Computed values

otherwise clean Si(001)-2×1 at ε∥ = −3.0%, reaction SiH2Cl* → SiH2* + Cl* (decomposition of an adsorbed fragment; the group's Cl moves to a surface Si atom that is three or more bonds from its site, and its Si atom bonds to a surface Si atom that is two bonds from its site) at the two atoms of one dimer (Si-SiH2Cl and Si-Cl), slab model with a 2.22 nm² lateral cell | transition-state theory on HSE06-D3(BJ)//r²SCAN+rVV10 (remark: r2SCAN+rVV10 missed its lab check on barriers; a state with two lone dangling bonds may have a lower, spin-polarized form; the reference surface relaxed to a lower form) | log10 k (k in s⁻¹) at 400 °C: 9.1 | log10 k (k in s⁻¹) at 600 °C: 9.7 | log10 k (k in s⁻¹) at 800 °C: 10.0 | log10 k (k in s⁻¹) at 1000 °C: 10.3
hydroxylated rutile SnO2(110), with 4.7 terminal OH and 4.7 bridging OH per nm², reaction OH* + H2O2 → OOH* + H2O (surface group's replacement), 1.29 nm² cell | transition-state theory on r²SCAN+rVV10 (remark: not checked against measurements; a lower path may exist; sensitive to the slab's thickness) | log10 of the surface reaction rate constant in s⁻¹, starting from the adsorbed state, at 300 °C: 3.4 | log10 of the surface reaction rate constant in s⁻¹, starting from the adsorbed state, at 400 °C: 4.7
α-cristobalite SiO2(101) with a surface Si-CH3 density of 4.9 nm⁻², etch step (*O)3Si(CH3) + HF(g) + NH3(g) → (*O)2SiF(CH3) + *OH + NH3(g) (HF breaking the Si-O back bond, with NH3 as the proton's relay), simulation box with 1.63 nm² in-plane area | transition-state theory on rev-vdW-DF2//r²SCAN+rVV10 (remark: r2SCAN+rVV10 missed its lab check on barriers; the saddle may be that of another motion) | log10 k (k in s⁻¹, reaction from the adsorbed state, 25 °C): -9.0 | log10 k (k in s⁻¹, reaction from the adsorbed state, 250 °C): -0.5 | log10 k (k in s⁻¹, reaction from the adsorbed state, 600 °C): 4.0
otherwise clean pseudomorphic Si0.5Ge0.5(001)-2×1 on Si (−2.0% in-plane strain), reaction SH* → S* + H* (decomposition of an adsorbed fragment; the group's H moves to a surface Si atom that is two bonds from its site) at the two atoms of one dimer (Si-SH and Si-H), slab model with a 2.36 nm² lateral cell | transition-state theory on RPBE//r²SCAN+rVV10 (remark: r2SCAN+rVV10 missed its lab check on barriers; one random arrangement of the alloy; the reference surface relaxed to a lower form) | log10 k (k in s⁻¹) at 400 °C: 8.4 | log10 k (k in s⁻¹) at 600 °C: 9.3 | log10 k (k in s⁻¹) at 800 °C: 9.9 | log10 k (k in s⁻¹) at 1000 °C: 10.3
Ge(100)-(2×1), with one H on each dimer atom, reaction Ge-H* + Ti(NMe2)4 → Ge-Ti(NMe2)3* + HNMe2 (ligand exchange on a hydrogen-ended surface), 1.28 nm² cell | transition-state theory on ωB97M-V//r²SCAN+rVV10 (remark: not checked against measurements; a lower path may exist) | log10 of the surface reaction rate constant in s⁻¹, starting from the adsorbed state, at 100 °C: 5.8 | log10 of the surface reaction rate constant in s⁻¹, starting from the adsorbed state, at 200 °C: 7.3 | log10 of the surface reaction rate constant in s⁻¹, starting from the adsorbed state, at 300 °C: 8.2 | log10 of the surface reaction rate constant in s⁻¹, starting from the adsorbed state, at 400 °C: 8.9
hydroxylated anatase TiO2(001), OH_t density = 4.7 nm⁻² (t = terminal), reaction OH* + MeOH → OMe* + H2O (surface group's replacement), slab model with a 1.28 nm² lateral cell | transition-state theory on ωB97M-V//r²SCAN+rVV10 (remark: not checked against measurements; the products lie above the transition state) | log10 of the surface reaction rate constant in s⁻¹, starting from the adsorbed state, at 400 °C: 10.1
otherwise clean InSb(110), reaction AsH2C(CH3)3(g) + CH3* → AsHC(CH3)3* + CH4(g) (exchange with a surface group; the molecule's H atom bonds to the surface group's C atom, and the rest of the molecule stays on the surface) at a surface In atom, a neighbouring Sb bears H, 1.80 nm² cell | transition-state theory on rev-vdW-DF2//r²SCAN+rVV10 (remark: not checked against measurements) | log10 of the surface reaction rate constant in s⁻¹, starting from the adsorbed state, at 300 °C: 3.7 | log10 of the surface reaction rate constant in s⁻¹, starting from the adsorbed state, at 400 °C: 5.0 | log10 of the surface reaction rate constant in s⁻¹, starting from the adsorbed state, at 500 °C: 5.9
ZB ZnS(110) with H2S at one per top Zn site, one in three dissociated to SH and H, etch step *Zn + *SH + HF(g) + H2O(g) → *Zn-F + H2O(g) + H2S(g) (HF turning SH into H2S, with H2O as the proton's relay), periodic surface cell, 1.22 nm² in area | transition-state theory on r²SCAN+rVV10 (remark: not checked against measurements; a lower path may exist; the products lie above the transition state; the reference surface relaxed to a lower form) | log10 of the surface reaction rate constant in s⁻¹ at 25 °C, from the adsorbed state: -4.9 | log10 of the surface reaction rate constant in s⁻¹ at 250 °C, from the adsorbed state: 2.3 | log10 of the surface reaction rate constant in s⁻¹ at 600 °C, from the adsorbed state: 6.1
surface-fluorinated wurtzite ZnO(10-10), θ(F) = 11.9 nm⁻², ligand transfer F* + TaCl5 → Cl* + TaFCl4, which hands Cl to a top Zn atom (originally bonded to 4 F and 1 O), periodic surface cell, 1.34 nm² in area | transition-state theory on HSE06-D3(BJ)//r²SCAN+rVV10 (remark: r2SCAN+rVV10 missed its lab check on barriers; a higher saddle may lie on the way; a lower path may exist; the products lie above the transition state; the surface is metastable, as it has a lower form) | log10 of the surface reaction rate constant in s⁻¹ at 150 °C, from the adsorbed state: 10.1 | log10 of the surface reaction rate constant in s⁻¹ at 250 °C, from the adsorbed state: 10.6 | log10 of the surface reaction rate constant in s⁻¹ at 350 °C, from the adsorbed state: 10.9
NH2/NH-terminated β-Si3N4(0001) (6.0 and 6.0 nm⁻², respectively), reaction Ga-N-H* + BCl3 → Ga-N-BCl2* + HCl (next cycle's ligand exchange; following N-H* + GaMe3 → N-GaMe2* + CH4 and then N-GaMe2* + NH3 → N-GaMe(NH2)* + CH4 and then N-GaMe(NH2)* + NH3 → N-Ga(NH2)2* + CH4; the grafted Ga is bonded to one N and one NH2 of the surface), simulation box cross-sectional area: 1.50 nm2 | transition-state theory on r²SCAN+rVV10 (remark: this method missed its lab check on barriers; the products lie above the transition state) | base-10 logarithm of the forward reaction rate constant (s⁻¹) from the adsorbed complex at 100 °C: 1.4 | base-10 logarithm of the forward reaction rate constant (s⁻¹) from the adsorbed complex at 200 °C: 3.9 | base-10 logarithm of the forward reaction rate constant (s⁻¹) from the adsorbed complex at 300 °C: 5.6 | base-10 logarithm of the forward reaction rate constant (s⁻¹) from the adsorbed complex at 400 °C: 6.7
hydroxylated m-HfO2(-111) surface bearing 2.3 terminal and 2.3 bridging OH plus 2.3 H2O per nm², reaction O-H* + SiH3(NiPr2) → O-SiH3* + HNiPr2 (first ligand exchange), slab model with a 1.31 nm² lateral cell | transition-state theory on rev-vdW-DF2//r²SCAN+rVV10 (remark: r2SCAN+rVV10 missed its lab check on barriers; a higher saddle may lie on the way; the products lie above the transition state) | log10 of the surface reaction rate constant in s⁻¹, starting from the adsorbed state, at 100 °C: 7.4 | log10 of the surface reaction rate constant in s⁻¹, starting from the adsorbed state, at 200 °C: 8.3 | log10 of the surface reaction rate constant in s⁻¹, starting from the adsorbed state, at 300 °C: 8.9 | log10 of the surface reaction rate constant in s⁻¹, starting from the adsorbed state, at 400 °C: 9.3
bare Cu(110) facet, reaction H2O → OH* + H* (dissociative adsorption), slab model with a 1.08 nm² lateral cell | transition-state theory on r²SCAN+rVV10 (remark: this method missed its lab check on barriers) | log10 of the surface reaction rate constant in s⁻¹, starting from the adsorbed state, at 300 °C: 7.4 | log10 of the surface reaction rate constant in s⁻¹, starting from the adsorbed state, at 400 °C: 8.1
fluorinated α-Al2O3(0001) with 10.2 F/nm², ligand transfer F* + AlCl(CH3)2 → CH3* + AlFCl(CH3), which hands CH3 to a top Al atom (originally bonded to 2 O and 2 F; already with 2 CH3 in place of as many F), periodic surface cell, 1.37 nm² in area | transition-state theory on RPBE//r²SCAN+rVV10 (remark: r2SCAN+rVV10 missed its lab check on barriers; a lower path may exist; the barrier may be largely the molecule's release from another site; the products lie above the transition state; the starting surface has a lower form) | log10 of the surface reaction rate constant in s⁻¹ at 150 °C, from the adsorbed state: -27.9 | log10 of the surface reaction rate constant in s⁻¹ at 250 °C, from the adsorbed state: -20.3 | log10 of the surface reaction rate constant in s⁻¹ at 350 °C, from the adsorbed state: -15.2
bare (111) surface of cubic bixbyite In2O3, etch step Br2(g) → Br (on 1 O) + Br (on 2 In) (Br2 breaking its Br-Br bond), simulation box with 1.78 nm² in-plane area | transition-state theory on HSE06-D3(BJ)//r²SCAN+rVV10 (remark: not checked against measurements; a barrierless path may exist; a lower path may exist) | log10 k (k in s⁻¹, reaction from the adsorbed state, 25 °C): 9.2 | log10 k (k in s⁻¹, reaction from the adsorbed state, 250 °C): 10.6 | log10 k (k in s⁻¹, reaction from the adsorbed state, 600 °C): 11.3
H-covered InN(0001) surface, reaction AlCH3(g) + H* → AlH(CH3)* (insertion in a surface bond) at a surface In atom, 0.75 ML H coverage, 1.30 nm² surface cell | transition-state theory on HSE06-D3(BJ)//r²SCAN+rVV10 (remark: not checked against measurements; a carrier lies partly on the slab's underside; its electronic state is in doubt) | log10 of the surface reaction rate constant in s⁻¹, starting from the adsorbed state, at 400 °C: 9.5 | log10 of the surface reaction rate constant in s⁻¹, starting from the adsorbed state, at 550 °C: 10.3 | log10 of the surface reaction rate constant in s⁻¹, starting from the adsorbed state, at 700 °C: 10.8
bare monoclinic ZrO2(-111), reaction TiCl4 → TiCl3* + Cl* (dissociative adsorption), 1.33 nm² cell | transition-state theory on RPBE//r²SCAN+rVV10 (remark: r2SCAN+rVV10 missed its lab check on barriers) | base-10 logarithm of the forward reaction rate constant (s⁻¹) from the adsorbed complex at 100 °C: 5.9 | base-10 logarithm of the forward reaction rate constant (s⁻¹) from the adsorbed complex at 200 °C: 7.3 | base-10 logarithm of the forward reaction rate constant (s⁻¹) from the adsorbed complex at 300 °C: 8.2 | base-10 logarithm of the forward reaction rate constant (s⁻¹) from the adsorbed complex at 400 °C: 8.8
bare W(110), reaction Et* → CH2=CH2* + H* (ligand's decomposition on a metal; following C2H6 → Et* + H), 1.13 nm² cell | transition-state theory on rev-vdW-DF2//r²SCAN+rVV10 | log10 k (k in s⁻¹) at 100 °C: 10.9 | log10 k (k in s⁻¹) at 200 °C: 11.3 | log10 k (k in s⁻¹) at 300 °C: 11.6 | log10 k (k in s⁻¹) at 400 °C: 11.8
clean InAs(001)-(2×4)β2, reaction Zn(C2H5)2(g) → ZnC2H5* + C2H5* (dissociative adsorption; ZnC2H5 goes to the As atom and C2H5 to the In atom) at a threefold atom at the trench's edge and the dimer atom that it bears (bare In and bare As), slab model with a 2.96 nm² lateral cell | transition-state theory on r²SCAN+rVV10 (remark: this method missed its lab check on barriers) | log10 of the surface reaction rate constant in s⁻¹, starting from the adsorbed state, at 400 °C: 9.1 | log10 of the surface reaction rate constant in s⁻¹, starting from the adsorbed state, at 550 °C: 9.6 | log10 of the surface reaction rate constant in s⁻¹, starting from the adsorbed state, at 700 °C: 10.0